Si in Fd-3m, cleavage fracture on a (111) plane decorated with Ge_Si substitutional defects, germanium sheet concentration 1.95/nm², equivalent to 1 in every 4 primitive planar cells, neutral supercell, split at an interlayer distance of 2.36 Å | r²SCAN+rVV10 on r²SCAN geometries (remark: not checked against measurements; may depend on the slab's thickness; less certain, as the guest may lift the face's reconstruction) | E_seg per Ge atom (bulk → relaxed cleavage surface, negative values weaken cohesion) -0.21 eV | relaxed (W_sep − W_sep,pure)/W_sep,pure -2.0 % | relaxed W_sep (total for the two surfaces) 3.23 J m-2
N substituting for O at the 180° domain wall on (010) in ferroelectric orthorhombic (Pca2_1) HfO2, Pbca-type wall with reversed tetragonal displacements and in-register polar layers, defect of charge -1 at fractional coordinates (0.25, 0.75, 0.25) of the nonpolar parent, 3-fold oxygen site, wall area per defect 53 Å² | r²SCAN on r²SCAN+rVV10 geometries (remark: not checked against measurements; uncorrected for its images' field, which can attract the wall) | binding energy of the defect to the domain wall, positive for attraction 0.056 eV | absolute difference in defect energy between the two domains 0.000 eV
amorphous SiO2 with 4.1×10¹⁴ OH/cm², reaction O-H* + MoO2Cl2 → O-MoO2Cl* + HCl at a full inhibitor layer of acetic acid (bound by AcOH + OH* → C2H3O2* + H2O; 3.4 per nm²), less one molecule per cell,, surface cell area 1.45 nm² | rev-vdW-DF2//r²SCAN+rVV10 (remark: not checked against measurements; one patch of a glass that a learned potential made; the slab has a lower form) | ΔE_rxn (separated reactants → adsorbed products) -0.18 eV
Ge(110)-H surface, reaction Ge2H6(g) + H* → GeH3* + GeH4(g) (exchange with a surface group; the molecule's Ge atom gives one of its own H atoms to the leaving group, and takes the surface's) at a surface Ge atom, 1.36 nm² supercell | transition-state theory on rev-vdW-DF2//r²SCAN+rVV10 (remark: not checked against measurements) | log rate (base 10, s⁻¹ per free site) with the gas at 1 Torr as the initial state, at 300 °C -7.0 | log rate (base 10, s⁻¹ per free site) with the gas at 1 Torr as the initial state, at 400 °C -5.4 | log rate (base 10, s⁻¹ per free site) with the gas at 1 Torr as the initial state, at 500 °C -4.3 | log10 k_ads→TS (k in s⁻¹) at 300 °C 1.7 | log10 k_ads→TS (k in s⁻¹) at 400 °C 3.4 | log10 k_ads→TS (k in s⁻¹) at 500 °C 4.7
ZnO (wurtzite), Ga content 8.33% of cation sites, compensating cation vacancies 4.17% of cation sites, no applied stress, one SQS realization with cell contents Zn42Ga4O48 | r²SCAN+rVV10 | average AIM (Bader) charge of Zn 1.29 e | average AIM (Bader) charge of Ga 1.91 e | average AIM (Bader) charge of O -1.29 e
TiRuSi in Pnma, r2SCAN structure, axes b < a < c | LAK + Boltzmann transport with a constant mean free path (remark: the same calculation in r2SCAN missed its lab check; the mean Hall coefficient's sign depends on the scattering that is assumed) | ordinary Hall effect (OHE) coefficient in a weak a-axis magnetic field at 295 K (negative for electrons) 12.1 ×10⁻¹⁰ m³/C | ordinary Hall effect (OHE) coefficient in a weak b-axis magnetic field at 295 K (negative for electrons) -20.4 ×10⁻¹⁰ m³/C | low-field ordinary Hall coefficient RH at 295 K for B ∥ c -25.8 ×10⁻¹⁰ m³/C | direction-averaged ordinary low-field Hall coefficient RH at 295 K (negative for electrons) -11.4 ×10⁻¹⁰ m³/C
CdS in F-43m, glide on (110) with slip vector 1/2[1-10] | HSE06 on r²SCAN geometries (remark: not checked against measurements) | unstable stacking fault energy γ_usf with in-plane relaxation also allowed 714 mJ/m²
the reactant complex of the gas-phase oxidative addition Co(CO)2(NO) + CH3CH2I → Co(C2H5)I(CO)2(NO), singlet | PW6B95-D3(BJ)//ωB97X-D3(BJ) (remark: not checked against measurements; spin-contaminated) | ΔH_298 with respect to the isolated reactants -65.9 kJ mol⁻¹
gaseous SnMe2(vinyl)⁻, singlet, anion of: dimethyl(vinyl)tin | ωB97X-D3(BJ) | ZPE 3.017 eV
an isolated pair of neutral Ne and S atoms, lowest electronic state found, relative to the separate atoms | scalar-relativistic ωB97M-V (remark: not checked against measurements) | interaction energy ΔE_int at 0.8 Å 87.17 eV | interaction energy ΔE_int at 0.9 Å 52.19 eV | interaction energy ΔE_int at 1 Å 32.14 eV | interaction energy ΔE_int at 1.1 Å 20.32 eV | interaction energy ΔE_int at 1.2 Å 13.17 eV | interaction energy ΔE_int at 1.3 Å 8.770 eV
a-In–Ga–Zn–O with cation ratio In:Ga:Zn = 2:1:1, O atom (bonded to 1 Ga and 2 Zn; 2.59 Å from the defect) at interstitial H (charge -1; as a hydroxyl; nearest metals Zn at 2.1 Å, Zn at 2.3 Å, Ga at 2.3 Å, In at 2.7 Å and In at 3.0 Å) | r²SCAN (remark: not checked against measurements; a learned potential made the glass; it may ionize in a larger cell; metals trap two of the electrons, and in HSE06 such forms are almost never as stable as charge +1; without the cell's charged background, about 0.2 eV higher per unit of positive charge; with the core hole its sign may differ) | initial-state chemical shift of the O 1s binding energy from its mean in the defect-free film -0.95 eV | O 1s binding energy shift without final-state effects, relative to the same atom in the absence of the defect -0.28 eV
electron-induced loss of a singly charged chlorine cation from gas-phase Mg(SiH3)Cl leaving neutral Mg(SiH3) and 2 free electrons | CCSD(T)//ωB97X-D3(BJ) (remark: not checked against measurements) | thermochemical threshold at 0 K 17.78 eV
amorphous InGaZnO4, O atom (neighbours Ga at 1.79 Å (which has 4 O), Zn at 1.91 Å (4 O), Zn at 1.93 Å (4 O)), defect-free, quenched sample 5, 1 eV broadening, energy scale calibrated to ZnO's measured peak | r²SCAN with a full core hole (remark: such values missed their lab check; a learned potential made the glass) | O K-edge absorption threshold (taken at a cross-section of 0.25 Mb) 532.05 eV | absorption-weighted mean photon energy ⟨E⟩ at the O K edge from 528 to 548 eV 538.57 eV | oxygen K-edge absorption peak energy (1st of 2 peaks) 535.8 eV | O K-edge absorption peak energy (2nd of 2 peaks) 537.6 eV
SiF4 adsorbed on the hydroxylated α-Al2O3 (0001) surface (15.3 bridging OH nm⁻²), not dissociated, surface concentration 0.73E14 cm-2 | r²SCAN+rVV10 (remark: a bond of the surface opens) | deformation energy of the surface 1.13 eV | adsorbate strain energy (distortion/interaction analysis) 3.59 eV | adsorbate-slab interaction energy, excluding deformation energies -5.51 eV | ΔEc,nl on adsorption (nonlocal dispersion term) -0.28 eV | ΔZPE_ads 0.03 eV | maximum adsorbate vibrational wavenumber (harmonic approximation) 926 cm^-1
wurtzite AlN in P6_3mc, Cd_{Al} center, total magnetic moment 1 μB for q = 0 and 0 μB for q = -1 | HISS (remark: such values missed their lab check) | E(q = 0, Req of q = -1) − E(q = 0, Req of q = 0) 0.67 eV | Huang–Rhys factor S for relaxation in charge state 0 from the geometry of charge state -1 14 | effective phonon frequency ħΩ for charge state 0 in the 0/-1 configuration coordinate diagram 38 meV | E(q = -1, Req of q = 0) − E(q = -1, Req of q = -1) 0.77 eV | Huang–Rhys factor S for relaxation in charge state -1 from the geometry of charge state 0 15 | effective phonon frequency ħΩ for charge state -1 in the 0/-1 configuration coordinate diagram 43 meV
a-In–Ga–Zn–O with cation ratio In:Ga:Zn = 4:2:3, Zn atom (neighbours O at 1.94, 2.06 and 2.08 Å; H at 1.63 Å; nearest metal In at 3.13 Å; 1.63 Å from the defect) at interstitial H (charge -1; as H on metal; nearest metals Zn at 1.6 Å, In at 1.9 Å, In at 2.4 Å, In at 3.1 Å and In at 3.2 Å) | LAK ΔSCF on r²SCAN geometries (remark: not checked against measurements; a learned potential made the glass; usually not the lowest form at this charge; includes a lasting rearrangement of the glass; without the cell's charged background, about 0.2 eV higher per unit of positive charge) | Zn 2p core-level binding energy shift relative to the Zn average in the defect-free film 0.08 eV
splitting of Mo(CO)2* into co-products Mo(CO)* and CO* on the (321) face of molybdenum | harmonic transition-state theory on RPBE//rev-vdW-DF2 (remark: the saddle has no imaginary mode on a rigid slab) | log10 kf(200 °C) in s⁻¹ 6.2 | log10 kf(300 °C) in s⁻¹ 7.3 | log10 kf(400 °C) in s⁻¹ 8.1 | log10(k_rev/s⁻¹) at 300 °C, per site at unit coverages 9.8
bare Ir(111), reaction F* + H* → HF (ligand's removal by adsorbed hydrogen; following HF → F* + H*), 1.02 nm² cell | r²SCAN+rVV10 (remark: not checked against measurements) | ΔE_rxn (separated products) 0.28 eV | energy of reaction to the adsorbed products (desorption not included) 0.04 eV | energy of desorption of the gaseous product 0.23 eV
gaseous GaH2I, name: dihydridoiodogallium | binary-encounter-Bethe (BEB) theory on Hartree-Fock orbitals with an ωB97M-V threshold (remark: not checked against measurements) | total electron ionization cross section at 10 eV 0.0983 Å² | total electron ionization cross section at 12 eV 0.937 Å² | total electron ionization cross section at 15 eV 2.64 Å² | total electron ionization cross section at 20 eV 4.98 Å² | total electron ionization cross section at 30 eV 7.57 Å² | total electron ionization cross section at 50 eV 9.09 Å²
amorphous HfO2 with 6.7×10¹⁴ OH/cm², reaction MeSH → SMe* + H* (by S-H scission; MeSH = methanethiol), surface cell area 1.19 nm² | rev-vdW-DF2//r²SCAN+rVV10 (remark: not checked against measurements; one patch of a glass that a learned potential made; other bonds change too) | reaction energy with the products still adsorbed and the surface annealed, referenced to the separated reactants -0.55 eV
NH3 adsorbed on hydroxylated rutile SnO2(110), with 4.7 terminal OH and 4.7 bridging OH per nm², coverage 0.78 per nm², reacted: NH4 (with H from the surface, unbound) | HSE06-D3//r²SCAN+rVV10 (remark: not checked against measurements; depends on the slab's thickness; other products may be lower) | ΔE_ads, reactive, from the gas phase (exothermic < 0) -0.67 eV
bare TiSi2(001) in the C54 phase, reaction Ru(dmpd)2 → Ru(dmpd)* + dmpd* (with further changes of bonds; Ru(dmpd)2 = bis(2,4-dimethylpentadienyl)ruthenium), surface cell area 1.57 nm² | r²SCAN+rVV10 (remark: other bonds change too; the saddle may be that of another motion; the slab has a lower form) | Bader net atomic charge of the reacting Ru at the saddle point -0.50 e
2H-WS2 in P63/mmc, interstitial Mn, with the pure elements as reservoirs | HSE (remark: a lower state may be missing; a hybrid suits this metal reservoir poorly; not checked against measurements) | formation energy ΔEf with the Fermi level at the center of the bandgap 1.12 eV | energetically most favorable charge state, Fermi level halfway between VBM and CBM 2 e | formation energy at the VBM for charge state +2 -0.47 eV | formation energy at the VBM for charge state +1 0.60 eV
gas-phase electron-impact dissociative ionization e + InFBr → InF⁺ + Br + 2e | PBE0-D3(BJ)//ωB97X-D3(BJ) (remark: not checked against measurements) | thermochemical threshold at 0 K 11.28 eV